Simulation summary

| compound | case | theory | remark | nearest F–N separation [angstrom] | average change in bond vectors far from the dopants [angstrom] |
|---|---|---|---|---|---|
| free-standing (100) slab of polar orthorhombic (Pca21) Hf$_{0.5}$Zr$_{0.5}$O$_2$ with 6 cation layers | polar axis c, Hf and Zr in alternate planes, 1×2 cell, bare, doped with 1 N for O and 1 F for O per 51 Å² cell, dopants in the second cation layer at the face with the lower vacuum level before doping | r2SCAN+rVV10 | not checked against measurements; the doped film is only metastable | 2.88 | 0.02 |